Calculated properties

F migration by the interstitial mechanism in Zr (space group P63/mmc) was studied in r2SCAN (remark: not checked against measurements), where its migration barrier for 3D diffusion without ZPE correction equals 1.33 eV and its 3D migration energy barrier E$_m$ with zero-point correction equals 1.32 eV.
He diffusing interstitially in Ni$_2$Al$_3$ (space group P$\bar{3}$m1) was studied in r2SCAN (remark: not checked against measurements), where its migration barrier for 3D diffusion without ZPE correction equals 3.95 eV and its 3D migration energy barrier E$_m$ with zero-point correction equals 3.93 eV.